Within harmonic transition-state theory on RPBE//rev-vdW-DF2, the elementary step HCl* → Cl* + H* on O/Ir(111) (O precoverage 5.8 nm⁻²) (slab area 1.03 × 10⁻¹⁴ cm² per cell) (remark: an adsorbed state may be short-lived) is found to have a 200 °C forward rate constant, log10(k/s⁻¹) of 11.3, a 300 °C forward rate constant, log10(k/s⁻¹) of 11.5 and a 400 °C forward rate constant, log10(k/s⁻¹) of 11.6.